compound; symmetry; theory; result
FrMg4Sb3; P4/mmm, no. 123; r2SCAN+rVV10; "density of states effective mass for electrons 0.33 m_e; effective conduction band density of states (300 K) 4.8e+18 cm⁻³; CB1–CB2 separation 0.80 eV; m_h* 1.1 m_e; hole DOS effective mass 2.3 m_e; effective density of states in the valence band at 300 K 8.9e+19 cm⁻³"
C17H22N2O2; P1, no. 1; r2SCAN+rVV10; "number of electrons in occupied 2p states per N atom 3.9; centre of gravity of the occupied N 2p states with respect to the top of the valence band -6.18 eV"
K3LiMn2Cl9; P-3m1; r2SCAN+U; density of states at the Fermi level 0.14 per eV per atom
C5H11NNiO7S; P21, no. 4; r2SCAN+rVV10; net spin moment 0.00 μ_B/atom
SrTbAuTe3; Cmcm, no. 63; r2SCAN+rVV10; average volume per atom 30.1 Å^3/atom
Zr6CoAu2; P-62m, no. 189; DFT-r2SCAN; "interband ε_2 at 3 eV 15; interband ε_2 at 5 eV 8.2"
In3CrCl6; R-3c, no. 167; r2SCAN+U+rVV10; "number of electrons in occupied 5s states per In atom 1.9; centre of gravity of the occupied In 5s states with respect to the top of the valence band -2.09 eV; number of electrons in occupied 5p states per In atom 0.8; number of electrons in occupied 3d states per Cr atom 4.5; centre of gravity of the occupied Cr 3d states with respect to the top of the valence band -3.12 eV; number of electrons in occupied 3p states per Cl atom 5.4"
Bi2O2S; P-3m1, no. 164; DFT-r2SCAN; "density of states effective mass for electrons 1.2 m_e; effective conduction band density of states (300 K) 3.4e+19 cm⁻³; CB1–CB2 separation 1.98 eV; m_h* 1.1 m_e; hole DOS effective mass 2.2 m_e; effective density of states in the valence band at 300 K 8.2e+19 cm⁻³"